| Formula | Symmetry | Theory | Mean distance from the Al site to its first shell of neighbours [Å] |
|---|---|---|---|
| Al₄NPAs₂ | Pm | r²SCAN | 2.189 |
| InAl₂NSb₂ | Cm | r²SCAN | 1.818 |